First-principles data

hexagonal TaB₂ in P6/mmm, V_Ta–F complex, F coordinated by 1 B, host B off-site, including the vacancy formation energy, F supplied by HF with H₂ given off, μ_Ta of elemental Ta by r²SCAN (remark: not checked against measurements; the real crystal is probably full of vacancies, unlike this ideal one) => solution energy E_sol excluding zero-point energy 2.54 eV, ZPE-corrected solution energy 2.52 eV
an extra Mo atom in amorphous Ge2As3Se5, charge +4, Fermi level at mid-gap, mean over cells' lowest sites by r2SCAN+rVV10 on r2SCAN geometries (remark: not checked against measurements; a learned potential made the glass; charge or spin leaves the guest in some cells; the guest binds to a flaw of the glass in some cells) => incorporation energy with respect to bulk Mo 3.16 eV, solution energy relative to an isolated Mo atom -2.83 eV